Calculated properties

Task: estimate the r2SCAN meta-GGA result for Sr2H3I in P-3m1.
Answer: hole polaron coupling constant (Froehlich alpha) 1.54, hole polaron binding energy 108 meV and ⟨ħω_LO⟩ 71 meV

Q: What does r2SCAN meta-GGA give for Sr₂HoRuO₆ in No. 14 (remark: 4f levels left out)?
A: The energy above the hull (EAH) is 0.0 meV atom⁻¹, the theoretical density is 6.57 g cm⁻³ and the total magnetic moment without the 4f contribution is 0.00 μB per formula unit.

Q: What does r2SCAN meta-GGA give for ZnTeO₄ in No. 15 (calculated at 300 K)?
A: The frequency at which the normalised accumulated lattice thermal conductivity for 100 nm crystallites reaches 50% is 72 cm^-1 and the frequency at which the normalised accumulated lattice thermal conductivity for 100 nm crystallites reaches 90% is 231 cm^-1.

Task: estimate the r2SCAN meta-GGA result for Zn₂GaO₂N in No. 36.
Answer: square root of the per-axis mean-square displacement (MSD) of Zn at 298 K 0.080 angstrom, square root of the per-axis mean-square displacement (MSD) of Ga at 298 K 0.067 angstrom, square root of the per-axis mean-square displacement (MSD) of O at 298 K 0.076 angstrom and square root of the per-axis mean-square displacement (MSD) of N at 298 K 0.073 angstrom

Task: estimate the r2SCAN meta-GGA result for Cu₂ScInO₄ in No. 164.
Answer: copper phonon band centre 158 cm^-1, scandium phonon band centre 261 cm^-1, indium phonon band centre 177 cm^-1 and oxygen phonon band centre 457 cm^-1

Task: estimate the r²SCAN+U result for jarosite (KFe₃(SO₄)₂(OH)₆).
Answer: square root of the per-axis mean-square displacement (MSD) of K at 298 K 0.125 angstrom, square root of the per-axis mean-square displacement (MSD) of Fe at 298 K 0.080 angstrom, square root of the per-axis mean-square displacement (MSD) of H at 298 K 0.156 angstrom, square root of the per-axis mean-square displacement (MSD) of S at 298 K 0.080 angstrom and square root of the per-axis mean-square displacement (MSD) of O at 298 K 0.102 angstrom

Q: What does r2SCAN meta-GGA give for CsNbB₂O₆ in No. 31?
A: The highest LO frequency of the IR-active modes is 1523 cm^-1.

Q: What does r²SCAN + SOC give for electrons in tetragonal strontium titanium trioxide in No. 140?
A: The 300 K Seebeck coefficient when doped to 1e+18 carriers per cubic centimeter is -612 μV/K, the 300 K Seebeck coefficient when doped to 1e+19 carriers per cubic centimeter is -414 μV/K, the 300 K Seebeck coefficient when doped to 1e+20 carriers per cubic centimeter is -227 μV/K and the 300 K Seebeck coefficient when doped to 1e+21 carriers per cubic centimeter is -83 μV/K.